Computed values

Ca$_{3}$V$_{2}$O$_{8}$ (C2/m) by HSE06 → computed band gap 5.16 eV [observed: Ca3V2O8 (R3c): optical gap = 3.5 eV (fundamental absorption boundary, optical absorption)]
LiHf3N4 (I-43m) by r2SCAN → photon-energy span of the hyperbolic band 0.00 eV, chroma in the L*a*b* color space 25, CIELAB lightness 40, a* 5, CIELAB yellow-blue coordinate b* -24, smallest principal plasma frequency ħω_p 3.43 eV
Cd2TeSe (I-42d), (103) surface by r2SCAN+rVV10 → surface energy per unit area 0.56 J m-2
YAcSb$_{2}$Te$_{2}$ (P4mm) by r2SCAN+rVV10 → cell volume per atom 30.8 Å3/atom
AgCuSiTe$_{3}$ (Cc) by r2SCAN → shear modulus 21 GPa, tensile modulus 55 GPa
ordered Mg$_{0.5}$Zn$_{0.5}$Se (Pmc2$_{1}$) by r2SCAN+rVV10 → cell volume per atom 24.2 Å3/atom
HfTaC$_{2}$ (R$\bar{3}$m) by r2SCAN → cell volume per atom 11.7 Å3/atom
Sc2CoGa2Al10 (P4/mmm), (114) surface, no spin by PBEsol → surface energy per unit area 1.33 J m-2
MnIn$_{2}$O$_{4}$ (Fd$\bar{3}$m), temperature: 300, grain: 50 by Boltzmann equation in PET-OMat, on a structure that the potential relaxed and DFT didn't → wave-like tunneling fraction of κ$_{L}$ at 300 K from the Boltzmann transport equation with a machine learning potential 2.86 %, τ$_{4ph}$⁻¹/τ$_{tot}$⁻¹ for heat-carrying phonons at T = 300 K (machine-learned potential, Boltzmann equation) 4.3 %, cutoff MFP giving half of the total lattice thermal conductivity at 300 K by the BTE with a machine-learned force field 157.7 nm, lattice thermal conductivity κ$_{a}$ at 300 K (Boltzmann transport, ML potential) 16.22 W m-1 K-1, lattice thermal conductivity κ$_{b}$ at 300 K from BTE calculations with an ML potential 16.22 W m-1 K-1, κ$_{L}$,c(300 K) from MLIP + phonon BTE 16.22 W m-1 K-1
CuPt-ordered In$_{0.5}$Ga$_{0.5}$P (R3m) by perturbation theory (r2SCAN) → high-frequency dielectric constant used as input to AMSET 9.7
ScHfC$_{2}$ (R$\bar{3}$m) by r2SCAN → net magnetic moment μ 0.00 μ_B/atom
ZnAl$_{2}$SiN$_{4}$ (P2$_{1}$) by r2SCAN → shear modulus 128 GPa, tensile modulus 321 GPa